Computed values

NiCu₂Zn₂ (space group No. 65) by r2SCAN -> 400–700 nm absorption cross section per volume of a sphere in water in the small-particle limit 21 μm²/μm³, 700–1350 nm absorption cross section per volume of a sphere in water in the small-particle limit 3.5 μm²/μm³
Ti6Mo5Ni (space group Cmmm) by r2SCAN -> 400–700 nm absorption cross section per volume of a sphere in water in the small-particle limit 13 μm²/μm³, 700–1350 nm absorption cross section per volume of a sphere in water in the small-particle limit 3.3 μm²/μm³
TaVRu (space group No. 107) by r2SCAN -> 400–700 nm absorption cross section per volume of a sphere in water in the small-particle limit 8.3 μm²/μm³, 700–1350 nm absorption cross section per volume of a sphere in water in the small-particle limit 4.4 μm²/μm³
NbAl12 (space group Im-3) by r2SCAN -> 400–700 nm absorption cross section per volume of a sphere in water in the small-particle limit 7.4 μm²/μm³, 700–1350 nm absorption cross section per volume of a sphere in water in the small-particle limit 2.3 μm²/μm³
Fe₂Rh (space group No. 164) by r2SCAN -> 400–700 nm absorption cross section per volume of a sphere in water in the small-particle limit 12 μm²/μm³, 700–1350 nm absorption cross section per volume of a sphere in water in the small-particle limit 4.3 μm²/μm³
AgPu₂S₄ (space group No. 227) by r²SCAN+rVV10 -> 400–700 nm absorption cross section per volume of a sphere in water in the small-particle limit 7.4 μm²/μm³, 700–1350 nm absorption cross section per volume of a sphere in water in the small-particle limit 3.6 μm²/μm³
Fe₂NiIr (space group No. 139) by r2SCAN -> 400–700 nm absorption cross section per volume of a sphere in water in the small-particle limit 7.6 μm²/μm³, 700–1350 nm absorption cross section per volume of a sphere in water in the small-particle limit 2.8 μm²/μm³
TiTa₂Rh (space group No. 99) by r2SCAN -> 400–700 nm absorption cross section per volume of a sphere in water in the small-particle limit 14 μm²/μm³, 700–1350 nm absorption cross section per volume of a sphere in water in the small-particle limit 3.6 μm²/μm³
LaAu₁₀Al₂ (space group No. 69) by r2SCAN -> 400–700 nm absorption cross section per volume of a sphere in water in the small-particle limit 22 μm²/μm³, 700–1350 nm absorption cross section per volume of a sphere in water in the small-particle limit 3.5 μm²/μm³
Zn₄Ga₄Sn (space group No. 12) by r2SCAN -> 400–700 nm absorption cross section per volume of a sphere in water in the small-particle limit 5.0 μm²/μm³, 700–1350 nm absorption cross section per volume of a sphere in water in the small-particle limit 1.5 μm²/μm³
Ba₂InGa₃Al₄ (space group No. 115) by r2SCAN -> 400–700 nm absorption cross section per volume of a sphere in water in the small-particle limit 10 μm²/μm³, 700–1350 nm absorption cross section per volume of a sphere in water in the small-particle limit 4.7 μm²/μm³
Sc₂MgPt₄In (space group No. 123) by r2SCAN -> 400–700 nm absorption cross section per volume of a sphere in water in the small-particle limit 30 μm²/μm³, 700–1350 nm absorption cross section per volume of a sphere in water in the small-particle limit 3.1 μm²/μm³
Zr₃Cu₄Sn₆ (space group No. 139) by r2SCAN -> 400–700 nm absorption cross section per volume of a sphere in water in the small-particle limit 12 μm²/μm³, 700–1350 nm absorption cross section per volume of a sphere in water in the small-particle limit 4.1 μm²/μm³
La3Mg2In4 (space group C2/m) by r2SCAN -> 400–700 nm absorption cross section per volume of a sphere in water in the small-particle limit 17 μm²/μm³, 700–1350 nm absorption cross section per volume of a sphere in water in the small-particle limit 5.2 μm²/μm³
Y₃Ir₂PdIn₂Sn (space group No. 38) by r2SCAN -> 400–700 nm absorption cross section per volume of a sphere in water in the small-particle limit 16 μm²/μm³, 700–1350 nm absorption cross section per volume of a sphere in water in the small-particle limit 6.1 μm²/μm³
Cu₃SnS₄ (space group No. 121) by r2SCAN -> 400–700 nm absorption cross section per volume of a sphere in water in the small-particle limit 10 μm²/μm³, 700–1350 nm absorption cross section per volume of a sphere in water in the small-particle limit 15 μm²/μm³